Relaxed structures from a DFT study of interstitial Co at the 30° Shockley partial in Ge (Fd-3m)

They can include metastable forms and reference structures, such as a clean host or a free molecule. Learned potentials proposed many of the starting structures, and made any amorphous part.

The defect in the dipole's cell (CoGe576, charge +1, net moment 2 μB), relaxed in r2SCAN:
577
Lattice="21.4749 -19.7064 0.976 20.3655 19.7064 -0.8394 0 0 16.0607" pbc="T T T"
Ge 12.511 9.429 -0.335
Ge 28.772 10.253 -0.282
Ge 17.221 6.149 -0.162
Ge 26.495 6.965 -0.185
Ge 19.522 9.421 -0.151
Ge 26.47 9.416 -0.197
Ge 14.849 10.245 -0.218
Ge 14.873 12.719 -0.198
Ge 17.277 3.689 -0.091
Ge 24.245 3.687 -0.073
Ge 24.188 6.143 -0.133
Ge 19.543 6.961 -0.134
Ge 21.842 10.237 -0.148
Ge 21.851 12.697 -0.119
Ge 17.215 13.52 -0.129
Ge 24.166 13.517 -0.147
Ge 24.207 15.975 -0.078
Ge 21.941 2.864 -0.047
Ge 17.28 15.983 -0.049
Ge 19.619 16.812 -0.027
Ge 19.75 -0.412 0.091
Ge 15.198 0.408 0.078
Ge 22.052 0.407 0.069
Ge 17.587 -3.689 0.225
Ge 19.891 -2.869 0.199
Ge 12.934 -0.426 0.157
Ge 12.97 -2.898 0.29
Ge 26.882 -2.865 0.281
Ge 29.328 -6.947 0.434
Ge 10.747 -6.301 0.462
Ge 31.662 -6.088 0.535
Ge 10.74 -3.893 0.46
Ge 31.661 -3.593 0.479
Ge 8.409 -7.021 0.582
Ge 6.142 -2.889 0.699
Ge 34.035 -2.823 0.874
Ge 6.211 -0.404 0.873
Ge 3.956 0.435 0.973
Ge 41.3 -0.422 1.108
Ge 39.012 0.417 1.168
Ge 4.235 2.893 1.205
Ge 6.603 3.694 1.282
Ge 34.304 -0.376 1.351
Ge 6.649 6.161 1.373
Ge 34.558 3.752 1.49
Ge 34.582 6.195 1.543
Ge 8.997 6.945 1.585
Ge 11.346 10.274 1.645
Ge 32.243 3.002 1.7
Ge 13.709 6.142 1.749
Ge 29.948 7.032 1.692
Ge 29.937 9.466 1.706
Ge 9.601 -0.65 1.794
Ge 11.433 2.815 1.756
Ge 13.753 3.675 1.836
Ge 27.661 6.161 1.815
Ge 16.037 6.963 1.828
Ge 16.025 9.429 1.803
Ge 25.311 10.231 1.819
Ge 25.311 12.682 1.843
Ge 18.455 2.867 1.942
Ge 25.413 2.872 1.939
Ge 20.769 3.683 1.948
Ge 27.708 3.705 1.871
Ge 20.71 6.142 1.885
Ge 23.024 6.958 1.874
Ge 22.999 9.415 1.858
Ge 18.355 10.239 1.852
Ge 18.373 12.703 1.882
Ge 20.699 13.52 1.897
Ge 30.095 -0.388 2.039
Ge 20.756 15.981 1.975
Ge 23.077 16.811 1.952
Ge 16.286 -0.416 2.138
Ge 23.231 -0.414 2.083
Ge 11.749 0.388 2.138
Ge 18.587 0.41 2.097
Ge 25.522 0.414 2.057
Ge 18.763 -16.817 2.197
Ge 21.084 -15.985 2.172
Ge 21.067 -3.687 2.218
Ge 16.422 -2.874 2.231
Ge 23.378 -2.87 2.225
Ge 21.14 -13.525 2.255
Ge 16.522 -12.692 2.311
Ge 23.465 -12.705 2.269
Ge 16.525 -10.239 2.338
Ge 23.482 -10.242 2.303
Ge 18.836 -9.42 2.299
Ge 18.813 -6.963 2.287
Ge 25.799 -6.964 2.331
Ge 21.125 -6.146 2.277
Ge 14.129 -3.707 2.296
Ge 28.084 -3.677 2.331
Ge 25.811 -9.429 2.351
Ge 14.173 -6.163 2.352
Ge 28.128 -6.143 2.413
Ge 9.582 -3.006 2.434
Ge 30.404 -2.816 2.414
Ge 32.259 0.642 2.369
Ge 30.493 -10.275 2.516
Ge 11.896 -9.459 2.461
Ge 11.882 -7.02 2.483
Ge 32.841 -6.946 2.577
Ge 7.253 -6.213 2.609
Ge 7.276 -3.774 2.653
Ge 35.19 -6.158 2.779
Ge 7.58 0.381 2.802
Ge 35.236 -3.688 2.864
Ge 37.608 -2.894 2.942
Ge 2.844 -0.423 2.97
Ge 0.562 0.422 3.032
Ge 37.911 -0.438 3.174
Ge 35.654 0.395 3.29
Ge 7.801 2.829 3.273
Ge 35.697 2.881 3.452
Ge 10.175 6.085 3.628
Ge 33.431 7.007 3.57
Ge 10.172 3.589 3.689
Ge 31.104 3.882 3.69
Ge 31.092 6.29 3.698
Ge 12.509 6.942 3.729
Ge 12.513 9.427 3.682
Ge 28.782 10.253 3.74
Ge 26.5 6.973 3.829
Ge 26.474 9.425 3.818
Ge 14.85 10.242 3.8
Ge 14.873 12.714 3.825
Ge 14.947 2.859 3.888
Ge 28.871 2.894 3.876
Ge 17.269 3.683 3.928
Ge 24.249 3.689 3.942
Ge 17.214 6.145 3.855
Ge 24.194 6.146 3.882
Ge 19.538 6.959 3.883
Ge 19.521 9.421 3.864
Ge 21.842 10.238 3.868
Ge 21.857 12.7 3.895
Ge 17.212 13.519 3.892
Ge 24.176 13.518 3.867
Ge 24.227 15.979 3.934
Ge 28.918 0.423 4.023
Ge 21.946 2.867 3.968
Ge 17.272 15.982 3.978
Ge 19.609 16.81 3.995
Ge 19.783 -0.41 4.1
Ge 26.647 -0.408 4.098
Ge 15.076 0.405 4.128
Ge 22.077 0.411 4.083
Ge 22.224 -16.813 4.175
Ge 17.631 -15.98 4.226
Ge 24.561 -15.982 4.196
Ge 17.593 -3.693 4.24
Ge 19.896 -2.868 4.214
Ge 12.767 -0.451 4.236
Ge 17.672 -13.522 4.3
Ge 24.623 -13.52 4.281
Ge 19.987 -12.7 4.271
Ge 26.961 -12.709 4.346
Ge 19.996 -10.24 4.304
Ge 22.315 -9.423 4.307
Ge 15.345 -6.971 4.347
Ge 22.295 -6.963 4.294
Ge 17.651 -6.149 4.295
Ge 24.617 -6.15 4.322
Ge 24.562 -3.69 4.256
Ge 12.972 -2.899 4.312
Ge 26.878 -2.858 4.299
Ge 13.068 -10.266 4.436
Ge 26.988 -10.239 4.372
Ge 15.367 -9.423 4.355
Ge 29.335 -6.943 4.447
Ge 29.326 -9.426 4.494
Ge 10.7 -6.169 4.487
Ge 31.673 -6.088 4.545
Ge 10.683 -3.706 4.492
Ge 31.686 -3.595 4.485
Ge 8.402 -7.009 4.604
Ge 6.186 -2.922 4.706
Ge 6.404 -0.455 4.822
Ge 34.078 -2.849 4.872
Ge 4.102 0.413 4.94
Ge 32.309 0.644 4.938
Ge 41.254 -0.425 5.162
Ge 38.975 0.418 5.235
Ge 4.256 2.882 5.21
Ge 34.455 -0.417 5.257
Ge 6.616 3.685 5.278
Ge 6.657 6.156 5.377
Ge 34.589 3.774 5.479
Ge 32.29 2.996 5.602
Ge 34.593 6.212 5.554
Ge 9.002 6.945 5.594
Ge 29.951 7.026 5.741
Ge 29.94 9.461 5.737
Ge 11.345 10.276 5.66
Ge 11.402 2.797 5.787
Ge 13.698 6.129 5.77
Ge 27.66 6.162 5.832
Ge 16.03 6.954 5.846
Ge 16.023 9.422 5.82
Ge 25.309 10.229 5.837
Ge 13.735 3.657 5.857
Ge 27.706 3.707 5.88
Ge 20.712 6.143 5.898
Ge 23.025 6.958 5.888
Ge 22.998 9.414 5.873
Ge 18.353 10.235 5.868
Ge 18.375 12.698 5.897
Ge 25.305 12.679 5.866
Ge 20.702 13.519 5.911
Ge 30.272 -0.356 5.955
Ge 18.459 2.869 5.956
Ge 25.413 2.872 5.957
Ge 20.771 3.685 5.962
Ge 20.762 15.98 5.986
Ge 23.086 16.812 5.96
Ge 16.322 -0.416 6.108
Ge 23.224 -0.413 6.117
Ge 18.612 0.413 6.086
Ge 25.515 0.415 6.098
Ge 18.76 -16.813 6.22
Ge 21.081 -15.979 6.195
Ge 21.067 -3.686 6.235
Ge 16.426 -2.874 6.239
Ge 23.379 -2.869 6.242
Ge 21.138 -13.519 6.273
Ge 16.533 -12.683 6.322
Ge 23.463 -12.697 6.287
Ge 23.485 -10.234 6.319
Ge 18.84 -9.417 6.317
Ge 18.813 -6.96 6.306
Ge 25.81 -6.953 6.345
Ge 21.126 -6.144 6.295
Ge 14.134 -3.711 6.317
Ge 28.108 -3.655 6.34
Ge 11.576 0.362 6.26
Ge 16.529 -10.232 6.354
Ge 11.897 -9.462 6.447
Ge 25.815 -9.42 6.368
Ge 11.886 -7.024 6.445
Ge 14.179 -6.166 6.359
Ge 28.142 -6.127 6.424
Ge 30.442 -2.794 6.413
Ge 30.494 -10.275 6.53
Ge 32.837 -6.944 6.596
Ge 7.246 -6.218 6.637
Ge 9.55 -2.995 6.583
Ge 7.254 -3.781 6.706
Ge 35.185 -6.161 6.801
Ge 35.23 -3.694 6.894
Ge 2.906 -0.42 6.934
Ge 7.396 0.42 6.924
Ge 37.59 -2.886 6.965
Ge 0.618 0.421 7.011
Ge 37.784 -0.417 7.218
Ge 9.531 -0.643 7.257
Ge 35.496 0.444 7.325
Ge 7.765 2.852 7.307
Ge 35.665 2.913 7.474
Ge 10.165 6.091 7.647
Ge 33.433 7.014 7.584
Ge 10.153 3.597 7.711
Ge 31.162 3.723 7.679
Ge 31.135 6.177 7.698
Ge 12.503 6.945 7.746
Ge 12.51 9.429 7.697
Ge 26.496 6.965 7.846
Ge 26.471 9.416 7.834
Ge 14.849 10.24 7.816
Ge 28.775 10.249 7.757
Ge 14.874 12.711 7.84
Ge 14.961 2.858 7.901
Ge 28.877 2.896 7.877
Ge 17.276 3.69 7.942
Ge 24.189 6.144 7.898
Ge 17.22 6.15 7.87
Ge 19.542 6.961 7.898
Ge 19.521 9.422 7.881
Ge 21.841 10.237 7.884
Ge 21.85 12.698 7.914
Ge 17.214 13.521 7.903
Ge 24.165 13.517 7.885
Ge 29.075 0.447 7.974
Ge 21.942 2.865 7.983
Ge 24.245 3.687 7.957
Ge 17.277 15.984 7.987
Ge 24.206 15.976 7.954
Ge 19.617 16.812 8.005
Ge 19.752 -0.411 8.127
Ge 26.767 -0.401 8.074
Ge 15.196 0.408 8.111
Ge 22.055 0.407 8.109
Ge 22.236 -16.812 8.185
Ge 17.618 -15.982 8.245
Ge 24.572 -15.984 8.2
Ge 19.891 -2.868 8.23
Ge 12.932 -0.426 8.189
Ge 17.666 -13.521 8.319
Ge 24.628 -13.521 8.289
Ge 19.983 -12.7 8.289
Ge 19.998 -10.239 8.32
Ge 22.318 -9.42 8.323
Ge 22.303 -6.959 8.307
Ge 17.642 -6.146 8.312
Ge 24.625 -6.143 8.336
Ge 17.587 -3.688 8.256
Ge 24.574 -3.682 8.267
Ge 12.969 -2.898 8.322
Ge 26.897 -2.855 8.309
Ge 26.968 -12.716 8.355
Ge 26.99 -10.243 8.385
Ge 15.363 -9.427 8.372
Ge 15.335 -6.974 8.365
Ge 13.052 -10.245 8.452
Ge 29.326 -9.426 8.508
Ge 29.332 -6.942 8.463
Ge 10.747 -6.301 8.493
Ge 10.739 -3.894 8.491
Ge 31.676 -3.586 8.507
Ge 8.41 -7.024 8.617
Ge 31.666 -6.082 8.563
Ge 6.141 -2.888 8.731
Ge 34.056 -2.834 8.891
Ge 6.21 -0.403 8.905
Ge 3.954 0.435 9.005
Ge 41.295 -0.422 9.142
Ge 39.006 0.416 9.21
Ge 4.234 2.893 9.237
Ge 34.314 -0.39 9.297
Ge 6.602 3.694 9.313
Ge 6.648 6.161 9.403
Ge 34.562 3.77 9.519
Ge 34.587 6.208 9.572
Ge 8.996 6.946 9.614
Ge 32.27 2.964 9.698
Ge 29.969 6.996 9.722
Ge 29.947 9.44 9.735
Ge 11.343 10.278 9.676
Ge 9.6 -0.649 9.825
Ge 11.432 2.815 9.787
Ge 13.708 6.142 9.78
Ge 27.669 6.156 9.842
Ge 16.024 9.43 9.838
Ge 13.752 3.676 9.867
Ge 27.715 3.701 9.893
Ge 20.71 6.142 9.915
Ge 16.036 6.964 9.861
Ge 23.024 6.957 9.905
Ge 23 9.414 9.889
Ge 18.354 10.24 9.883
Ge 25.312 10.229 9.85
Ge 18.371 12.703 9.914
Ge 25.312 12.681 9.874
Ge 20.697 13.521 9.929
Ge 30.191 -0.363 10.038
Ge 18.456 2.867 9.973
Ge 25.421 2.869 9.963
Ge 20.77 3.683 9.979
Ge 20.753 15.981 10.007
Ge 23.075 16.811 9.983
Ge 23.269 -0.411 10.108
Ge 18.586 0.41 10.129
Ge 25.577 0.412 10.075
Ge 18.762 -16.816 10.231
Ge 21.083 -15.984 10.205
Ge 21.072 -3.684 10.247
Ge 16.286 -0.416 10.17
Ge 11.747 0.388 10.169
Ge 21.14 -13.523 10.286
Ge 16.528 -12.686 10.342
Ge 23.465 -12.704 10.3
Ge 23.484 -10.24 10.334
Ge 18.839 -9.417 10.33
Ge 18.816 -6.96 10.317
Ge 21.13 -6.143 10.306
Ge 14.128 -3.709 10.327
Ge 16.422 -2.874 10.262
Ge 23.387 -2.868 10.253
Ge 16.528 -10.235 10.369
Ge 25.813 -9.426 10.381
Ge 25.804 -6.96 10.36
Ge 14.173 -6.165 10.383
Ge 28.132 -6.136 10.442
Ge 28.101 -3.668 10.357
Ge 30.421 -2.801 10.442
Ge 32.374 0.635 10.359
Ge 30.491 -10.274 10.546
Ge 11.897 -9.463 10.493
Ge 11.881 -7.022 10.514
Ge 9.582 -3.006 10.465
Ge 32.836 -6.941 10.611
Ge 7.254 -6.213 10.641
Ge 7.276 -3.773 10.684
Ge 35.185 -6.155 10.812
Ge 7.58 0.382 10.832
Ge 35.227 -3.686 10.902
Ge 37.598 -2.889 10.975
Ge 2.842 -0.422 11.002
Ge 0.559 0.42 11.064
Ge 37.874 -0.431 11.211
Ge 35.604 0.406 11.287
Ge 7.801 2.83 11.303
Ge 35.679 2.887 11.484
Ge 33.431 7.001 11.604
Ge 10.171 3.59 11.72
Ge 31.118 3.816 11.702
Ge 10.174 6.087 11.658
Ge 31.108 6.24 11.738
Ge 12.511 9.43 11.713
Ge 12.508 6.945 11.76
Ge 26.477 9.42 11.847
Ge 14.847 10.248 11.833
Ge 28.787 10.242 11.764
Ge 14.947 2.859 11.918
Ge 28.866 2.897 11.904
Ge 17.214 6.145 11.886
Ge 24.198 6.143 11.91
Ge 19.538 6.959 11.913
Ge 26.507 6.967 11.858
Ge 19.521 9.421 11.894
Ge 21.842 10.238 11.898
Ge 14.866 12.722 11.859
Ge 21.857 12.699 11.925
Ge 17.208 13.521 11.922
Ge 24.176 13.518 11.897
Ge 28.997 0.437 12.035
Ge 21.951 2.866 11.996
Ge 17.27 3.682 11.958
Ge 24.256 3.685 11.969
Ge 17.266 15.983 12.007
Ge 24.227 15.979 11.963
Ge 19.603 16.811 12.025
Ge 19.794 -0.41 12.125
Ge 26.706 -0.406 12.13
Ge 22.094 0.409 12.103
Ge 22.221 -16.814 12.207
Ge 24.559 -15.982 12.227
Ge 19.899 -2.868 12.243
Ge 15.074 0.405 12.158
Ge 17.619 -15.983 12.257
Ge 17.669 -13.524 12.334
Ge 24.621 -13.521 12.311
Ge 19.984 -12.701 12.302
Ge 19.996 -10.24 12.335
Ge 22.316 -9.423 12.337
Ge 22.298 -6.961 12.323
Ge 17.652 -6.15 12.325
Ge 17.595 -3.693 12.269
Ge 24.569 -3.686 12.283
Ge 12.971 -2.9 12.343
Ge 26.889 -2.861 12.326
Ge 12.766 -0.451 12.266
Ge 26.959 -12.71 12.376
Ge 26.985 -10.241 12.403
Ge 15.367 -9.427 12.387
Ge 15.345 -6.974 12.378
Ge 24.62 -6.148 12.352
Ge 13.067 -10.271 12.469
Ge 29.323 -9.429 12.525
Ge 29.329 -6.947 12.477
Ge 10.7 -6.172 12.517
Ge 10.682 -3.708 12.523
Ge 31.677 -3.592 12.522
Ge 8.405 -7.017 12.63
Ge 31.661 -6.084 12.577
Ge 6.186 -2.92 12.736
Co 32.078 0.525 12.746
Ge 34.052 -2.816 12.891
Ge 6.405 -0.453 12.852
Ge 4.103 0.413 12.97
Ge 41.245 -0.424 13.192
Ge 34.248 -0.35 13.207
Ge 4.257 2.882 13.24
Ge 38.961 0.416 13.263
Ge 6.616 3.686 13.308
Ge 6.657 6.156 13.408
Ge 34.545 3.745 13.517
Ge 32.261 2.881 13.644
Ge 34.581 6.187 13.589
Ge 9.002 6.946 13.625
Ge 11.344 10.28 13.691
Ge 11.402 2.798 13.816
Ge 13.698 6.13 13.799
Ge 29.957 7.014 13.766
Ge 16.022 9.423 13.85
Ge 29.942 9.452 13.763
Ge 13.735 3.657 13.886
Ge 27.709 3.702 13.918
Ge 20.713 6.142 13.927
Ge 27.663 6.157 13.864
Ge 16.029 6.955 13.876
Ge 23.027 6.956 13.915
Ge 22.999 9.413 13.901
Ge 18.353 10.235 13.897
Ge 25.311 10.226 13.864
Ge 18.376 12.699 13.925
Ge 25.307 12.677 13.894
Ge 20.702 13.519 13.94
Ge 18.462 2.867 13.984
Ge 25.415 2.87 13.989
Ge 20.774 3.683 13.99
Ge 20.762 15.981 14.013
Ge 23.086 16.812 13.989
Ge 16.324 -0.417 14.135
Ge 23.234 -0.415 14.14
Ge 30.211 -0.377 14.077
Ge 18.615 0.411 14.11
Ge 25.53 0.412 14.118
Ge 21.073 -15.983 14.226
Ge 18.75 -16.816 14.25
Ge 21.134 -13.523 14.304
Ge 23.459 -12.701 14.318
Ge 23.48 -10.239 14.35
Ge 18.836 -9.421 14.347
Ge 18.812 -6.964 14.337
Ge 21.125 -6.147 14.324
Ge 14.134 -3.712 14.347
Ge 21.068 -3.688 14.264
Ge 16.427 -2.875 14.268
Ge 23.38 -2.871 14.27
Ge 11.576 0.362 14.29
Ge 16.52 -12.695 14.355
Ge 16.524 -10.241 14.386
Ge 25.809 -9.427 14.398
Ge 25.8 -6.963 14.376
Ge 14.179 -6.168 14.39
Ge 28.09 -3.679 14.373
Ge 11.897 -9.466 14.479
Ge 11.886 -7.027 14.476
Ge 28.129 -6.144 14.457
Ge 30.41 -2.816 14.454
Ge 30.493 -10.274 14.56
Ge 32.832 -6.939 14.624
Ge 9.55 -2.996 14.613
Ge 7.247 -6.219 14.662
Ge 7.254 -3.782 14.733
Ge 35.175 -6.136 14.831
Ge 35.212 -3.658 14.917
Ge 37.585 -2.885 14.995
Ge 2.906 -0.42 14.962
Ge 0.619 0.421 15.037
Ge 7.397 0.42 14.954
Ge 32.431 0.659 14.975
Ge 37.772 -0.42 15.246
Ge 9.532 -0.643 15.287
Ge 35.455 0.412 15.337
Ge 7.766 2.853 15.337
Ge 35.647 2.885 15.506
Ge 33.427 7.01 15.617
Ge 10.154 3.597 15.741
Ge 31.152 3.752 15.704
Ge 10.166 6.091 15.677
Ge 31.119 6.199 15.751
Ge 12.504 6.945 15.776
Ge 14.962 2.858 15.93
Ge 28.876 2.895 15.924
Ge 28.99 0.435 16.042
Ge 26.705 -0.412 16.137
Ge 22.235 -16.813 16.213
Ge 24.572 -15.985 16.23
Ge 17.602 -15.991 16.276
Ge 17.66 -13.53 16.349
Ge 24.627 -13.523 16.319
Ge 19.977 -12.706 16.319
Ge 22.297 -6.964 16.339
Ge 17.641 -6.147 16.342
Ge 24.563 -3.69 16.3
Ge 26.967 -12.718 16.386
Ge 19.994 -10.244 16.351
Ge 26.988 -10.246 16.416
Ge 15.361 -9.428 16.403
Ge 22.313 -9.425 16.354
Ge 15.335 -6.975 16.396
Ge 24.618 -6.15 16.367
Ge 13.052 -10.248 16.485
Ge 29.325 -9.43 16.54
